Computed values

defect chalcopyrite zinc indium selenide | PBE | calculated direct band gap: 0.969 eV [experimental value: smallest direct gap 1.82 eV (thiogallate, 300 K, optical)]